Simulation summary

- low-cristobalite SiO2(101) (single-silanol coverage: 4.9 nm⁻²), band of the O-H stretch of hydrogen-bonded OH bonded to Si (one mode per cell) at the reacting site after the step O-H* + Hf(NEt2)4 → O-Hf(NEt2)3* + HNEt2, cell area 1.6 nm²: r2SCAN+rVV10 (remark: not checked against measurements; the product may have lower forms) IR band intensity per simulation cell (electric field along the surface normal) 590 km/mol
- reaction AlH(CH3)2* → AlH(CH3)* + CH3* on the Al/Sc termination of Al3Sc(111) precovered by Cp at 3.0 per nm², surface cell area 2.03 nm²: optB88-vdW//rev-vdW-DF2 (remark: the same calculation in rev-vdW-DF2 missed its lab check on clean surfaces' barriers; the surface itself rearranges; may include a further rebuilding of the surface; the clean surface's cell may differ in width) ΔE_TS relative to the clean surface (gas-phase reference for both) 0.53 eV
- fluorinated α-Al2O3(1-102), with 8.2 terminal F and 8.2 bridging F per nm², etch step *AlF + *O + HF(g) + HF(g) → *AlF-F + *O-H + HF(g), where F is shared with Al (HF splitting its H-F bond over AlF and O, with a second HF as the proton's relay), at a site with one Al that starts bonded to O at 1.83, O at 1.85, O at 1.88, O at 1.94, O at 2.00 and F at 1.93 Å, 1.22 nm² cell: RPBE//r2SCAN+rVV10 (remark: not checked against measurements; the surface is metastable, as it has a lower form) simultaneous adsorption energy of both reactant molecules (below zero when bound) -1.26 eV
- monoclinic HfO2, Si interstitial defect, at the chemical-potential limit giving the lowest formation energy, Δμ(Si) = 0 eV (elemental reference): r2SCAN with HSE06 band edges (remark: a lower state may be missing; not checked against measurements) charge-state -1 formation energy (E_F at the VB maximum) 11.19 eV, charge-state -2 formation energy (E_F at the VB maximum) 15.54 eV